ordered Zr0.5Ti0.5C (R-3m, #166) / PBEsol / bulk elastic modulus 248 GPa
Ba3MoO6 (P21/c, #14), (11-3) face / r2SCAN / surface energy 0.62 J m-2
Fe13Pt3 (Amm2, #38) / r2SCAN / net spin moment 2.40 μB/atom
MgCoGe2 (Cmcm, #63), (111) face, NM calculation / r2SCAN / surface energy 1.08 J m-2
alpha-MoO3 (Pnma, #62) / r2SCAN / formation enthalpy -2.04 eV/atom; vs measured: formation enthalpy = -180.3 kcal/mol (orthorhombic MoO3 type, 298 K)
Mo2O(PO4)2 (Pnma, #62) / r2SCAN+U / elastic shear modulus 38 GPa / Young's modulus 97 GPa
Pb3(BO3)2 (C2/m, #12) / r2SCAN / ρ 7.27 g/cm^3 / signed distance to the hull of all other phases (positive above) 23 meV/atom / atomisation energy per atom 5.33 eV/atom
Gd3GaO (Pm-3m, #221), (100) face / r2SCAN (remark: on the Gd2O side of (100), with the saddle 0.20 eV below the gas) / r2SCAN H2(g) dissociative chemisorption barrier 0 eV
PbAu3O6 (R-3) / r2SCAN / elastic shear modulus 16 GPa / Young's modulus 45 GPa
Zr2Co3Si5 (Ibam, #72), (021) face / r2SCAN / workfunction 4.55 eV
MgAuZn2 (Fm-3m, #225) / r2SCAN / formation enthalpy -0.23 eV/atom
CuMn2O5 (C2/c) / r2SCAN+U+rVV10 / average volume per atom 9.6 Å3/atom
double perovskite Sr2CdWO6 (P21/c, #14) / r2SCAN+rVV10 / electron polaron level below the CBM 1.49 eV / electron self-trapping energy 0.55 eV
Na2ZnSiO4 (Pc, #7), (010) face / r2SCAN / EA (semi-local DFT) 2.00 eV / semilocal ionization energy 5.88 eV
Ta3TeI6Br (Cm, #8) / HSE06+D3 / calculated minimum direct band gap 1.19 eV / bandgap calculated with spin–orbit coupling (SOC) 1.13 eV / ρ 7.81 g/cm^3 / signed distance to the hull of all other phases (positive above) -2 meV/atom
ordered ZnSe0.75S0.25 (R3m, #160), (11-20) face / the study of adsorption in HSE06 (starting from r2SCAN's structures) / HSE06 adsorption energy of CO -0.23 eV
Au3Bi5Sb (P31m, #157) / r2SCAN+D4 / calculated bandgap 0.00 eV
ordered ZnTe0.5Se0.5 (P-4m2, #115) / HSE06 / calculated bandgap 1.99 eV; vs measured: ZnTe0.5Se0.5 (alloy, F-43m): band gap = 2.3 eV
Zr5TiN6 (C2/m, #12) / r2SCAN / E_surf for the lowest-energy termination of the most easily formed face in the N-rich limit 1.50 J m-2
half-Heusler ScPtSb, hydrogen interstitial / r2SCAN+rVV10, against HSE06's band edges / min(E_T − E_V, E_C − E_T) for the deepest defect level 0.17 eV / defect donor level below the conduction band edge 0.79 eV / acceptor transition level relative to the valence band maximum 0.17 eV / ΔE_form(H_i, q = +1) at the VBM 1.81 eV
CuSbP2Te6 (R-3, #148) / DD-r2SCANH with spin-orbit coupling / excess of the smallest direct bandgap over the fundamental bandgap at the DD-r2SCANH level 0.25 eV
Mo2AlGe3 (P1, #1), (1-10) face / r2SCAN / surface energy 1.82 J m-2
V5Ge3 (I4/mcm, #140) / r2SCAN+rVV10 / bulk elastic modulus 149 GPa
laurionite-type Sr(OH)I / r2SCAN / average volume per atom 22.4 Å3/atom